First-principles data

| crystal | space group | system | functional | result |
|---|---|---|---|---|
| Rh2O3(II)-type Ga$_2$O$_3$ | - | zinc-for-gallium substitution, at the allowed chemical potentials that minimize its formation energy | r2SCAN with HSE06 band edges | formation energy (charge 0, Fermi level at VBM) 2.50 eV; formation energy (charge -1, Fermi level at VBM) 3.98 eV |
| SrV$_4$O$_8$(0 0 1) slab | C2/m | top layer a half layer of Sr, then 4 O | DFT (r2SCAN) | on-site magnetic moment μ of the outermost V atoms 1.09 Bohr magnetons |
| ordered Mg$_{0.2}$Cd$_{0.8}$Se | I$\bar{4}$ | cadmium vacancy, at the allowed chemical potentials that minimize its formation energy | r2SCAN+rVV10 with HSE06 band edges | ΔH$_f$ (E$_F$ = E$_{VBM}$ + E$_g$/2) 1.93 eV |
| BaZnAsF(1 0 2) slab | P4/nmm | top layer ZnF, then BaAs, from the bulk band edges | DFT (r2SCAN) | conduction band minimum below the vacuum level 2.93 eV |
| Au$_2$SiS$_3$ | Cmc2$_1$ | - | r2SCAN+rVV10 | calculated band gap 1.32 eV |
| Na$_8$Ga$_2$O$_7$ | P2$_1$/c | native oxygen interstitial | r2SCAN with HSE06 band edges | (+1/0) thermodynamic transition level above the valence band edge 0.61 eV; (+1/0) thermodynamic transition level below the conduction band edge 3.37 eV; (0/-1) thermodynamic transition level above the valence band edge 2.61 eV; (0/-1) thermodynamic transition level below the conduction band edge 1.37 eV; (-1/-2) thermodynamic transition level above the valence band edge 2.82 eV; (-1/-2) thermodynamic transition level below the conduction band edge 1.16 eV |
| 4H-SiC | - | hydrogen interstitial complexed with a hydrogen interstitial | hybrid DFT (HSE06) | association energy (energy cost of separating the pair) for H$_\text{i}^{+1}$ + H$_\text{i}^{+1}$ -> (H$_\text{i}$–H$_\text{i}$)$^{+2}$ -0.24 eV; association energy (energy cost of separating the pair) for H$_\text{i}^{-1}$ + H$_\text{i}^{+1}$ -> (H$_\text{i}$–H$_\text{i}$)$^{0}$ 1.76 eV; association energy (energy cost of separating the pair) for H$_\text{i}^{-1}$ + H$_\text{i}^{-1}$ -> (H$_\text{i}$–H$_\text{i}$)$^{-2}$ -0.32 eV |
| KY$_3$F$_{10}$ | Fm$\bar{3}$m | hydrogen interstitial | r2SCAN with HSE06 band edges | (+1/-1) thermodynamic transition level above the valence band edge 5.84 eV; (+1/-1) thermodynamic transition level below the conduction band edge 3.33 eV |